titanium aluminide (TiAl) [P4/mmm], L1₀, uniaxial strain perpendicular to (001), in-plane lattice clamped; r2SCAN (remark: not checked against measurements; run without spin, though a magnetic state lies lower at the highest stress; in r2SCAN an instability sets in before the peak); ideal strength with lateral strains fixed at zero (first peak in true stress) 29.0 GPa; nominal tensile strain at the stress maximum 36 %; ideal-strength-to-longitudinal-modulus ratio (σ_ideal/M) 0.157
isolated slab with 6 metal-atom layers built from bulk ferroelectric Pca21 Hf0.5Zr0.5O2 in the (100) orientation, polar along c, alternating Hf and Zr planes, each face with 1 × (3 O out, 2 N in) per 26 Å² cell; r2SCAN on r2SCAN+rVV10 geometries (remark: not checked against measurements; the bare film is only metastable); reaction energy per 3 O replaced by 2 N in the bare film, consuming NH3 and releasing H2O (negative if favorable) 5.375 eV